Crystal  Case  Method  Remark  Thermodynamic energy threshold E_thr at 0 K [eV]
gas-phase dissociative ionization e⁻ + GaMe2(SiMe3) → GaMe(SiMe3)⁺ + CH3 + 2 e⁻  -  B2GP-PLYP-D3(BJ)//ωB97X-D3(BJ)  not checked against measurements  8.47
electron-impact ion-pair formation from gas-phase CF3COOH yielding CF3CO⁺ and OH⁻  parent molecule: trifluoroacetic acid  r2SCAN-D4//ωB97X-D3(BJ)  not checked against measurements  11.68
gas-phase dissociative electron attachment e⁻ + Mn(MeCp)(CO)2 → Mn(CO)2 + MeCp⁻  -  B2GP-PLYP-D3(BJ)//ωB97X-D3(BJ)  not checked against measurements; a ground state's spin is unsure; spin-contaminated  2.15
gas-phase dissociative ionization e⁻ + GeMe3(SMe) → GeMe3 + SMe⁺ + 2 e⁻  -  PBE0-D3(BJ)//ωB97X-D3(BJ)  not checked against measurements  12.43
the gas-phase dissociative ionization e⁻ + GaMe(NCO) → GaMe⁺ + NCO + 2 e⁻  -  CCSD(T)//ωB97X-D3(BJ)  not checked against measurements  10.76
gas-phase EI fragmentation pathway PdO(OH) + e⁻ → [PdO]⁺ + OH + 2e⁻  -  B2GP-PLYP-D3(BJ)//ωB97X-D3(BJ)  not checked against measurements  11.69
gas-phase dissociative electron attachment e⁻ + InH2(iPr) → InH2⁻ + iPr  -  r2SCAN-D4//ωB97X-D3(BJ)  not checked against measurements  0.68
e + MgFCl → Cl + MgF+ + 2e (dissociative ionization, gas phase)  -  PBE0-D3(BJ)//ωB97X-D3(BJ)  not checked against measurements  12.57
gas-phase reaction e + SiF3O → SiF3 + O⁺ + 2e  -  PBE0-D3(BJ)//ωB97X-D3(BJ)  not checked against measurements  18.63
e + SO2Cl → Cl + SO2+ + 2e (dissociative ionization, gas phase)  -  ωB97M-V//ωB97X-D3(BJ)  not checked against measurements  12.79
gas-phase dissociative ionization e⁻ + TaMeCl3 → TaCl3⁺ + CH3 + 2 e⁻  -  r2SCAN-D4//ωB97X-D3(BJ)  not checked against measurements  10.21
electron-impact ion-pair formation from gas-phase RuCl(NH2) yielding RuCl⁺ and NH2⁻  -  CCSD(T)//ωB97X-D3(BJ)  not checked against measurements  10.59
RhBr2 + Cl⁻ channel of DEA to gaseous RhClBr2  -  ωB97M-V//ωB97X-D3(BJ)  not checked against measurements; a ground state's spin is unsure  -1.49
gas-phase dissociative ionization e⁻ + AlH2(NEt2) → AlH2⁺ + NEt2 + 2 e⁻  -  CCSD(T)//ωB97X-D3(BJ)  not checked against measurements  11.18
gas-phase dissociative electron attachment e⁻ + InCpCl2 → InCl2⁻ + Cp  -  PBE0-D3(BJ)//ωB97X-D3(BJ)  not checked against measurements  -1.08
IrCl3 + Cl⁻ channel of DEA to gaseous IrCl4  -  r2SCAN-D4//ωB97X-D3(BJ)  not checked against measurements  -0.94
CrBr⁻ + Br dissociation channel of electron attachment to an isolated CrBr2 molecule  -  ωB97M-V//ωB97X-D3(BJ)  not checked against measurements; a ground state's spin is unsure  1.94
gas-phase dissociative ionization e⁻ + AlPhCl2 → AlCl2 + Ph⁺ + 2 e⁻  -  B2GP-PLYP-D3(BJ)//ωB97X-D3(BJ)  not checked against measurements  12.24
the gas-phase dissociative ionization e⁻ + ZrCpF3 → ZrF3⁺ + Cp + 2 e⁻  -  B2GP-PLYP-D3(BJ)//ωB97X-D3(BJ)  not checked against measurements  12.25
gas-phase ion-pair formation e⁻ + ZnCl(hmds) → Zn(hmds)⁺ + Cl⁻ + e⁻  hmds: bis(trimethylsilyl)amido  ωB97M-V//ωB97X-D3(BJ)  not checked against measurements  8.36
e + OsH4 → H + OsH3+ + 2e (dissociative ionization, gas phase)  -  r2SCAN-D4//ωB97X-D3(BJ)  not checked against measurements  11.55
the gas-phase dissociative electron attachment e⁻ + MgCl(OH) → MgCl + OH⁻  -  ωB97M-V//ωB97X-D3(BJ)  not checked against measurements  2.95
gas-phase reaction e + SeO2F2 → SeOF2 + O⁺ + 2e  -  r2SCAN-D4//ωB97X-D3(BJ)  not checked against measurements  15.94
gas-phase OH⁺ formation via e⁻ + AlCl(OH)2 → AlCl(OH) + OH⁺ + 2e⁻  -  r2SCAN-D4//ωB97X-D3(BJ)  not checked against measurements  18.25